{"formula": "Mg3Ti2B10", "sg": "P6/mmm", "xc": "GGA-PBEsol", "electrical resistivity at 300 K [μΩ cm]": 8}